## clean Ge(100)-p(2×2) buckled-dimer surface after addition of 4.7 HF per nm², recoil ejection of F from the surface, 5.554 eV primary knock-on atom F in the topmost position, 1 F–Ge bond to the slab, directed along the normal toward vacuum, 1.28 nm² cell, 0 K, one simulation
r2SCAN molecular dynamics results
force pulling the F back (at 7.55 fs): 3.37 eV/Å
force pulling the F back (at 16.39 fs): 2.39 eV/Å
force pulling the F back (at 26.89 fs): 1.29 eV/Å
force pulling the F back (at 40.39 fs): 0.68 eV/Å
force pulling the F back (at 55.39 fs): 0.34 eV/Å